Computed values

With DFT-PBEsol, we obtain for MnIrCo4 in F-43m, No. 216 an atomic volume of 11.7 Å3/atom. Calculations on TiNb2Au9 in P-3m1, No. 164 with r²SCAN+D3(BJ)-ATM yield an atomic volume of 17.7 Å3/atom. Calculations on Zr3TiP2Se4 in Pm, No. 6 with vdW-DF2 yield an atomic volume of 23.9 Å3/atom. With DFT (r2SCAN), we obtain for InB4N3As2 in R3m, No. 160 an atomic volume of 11.0 Å3/atom.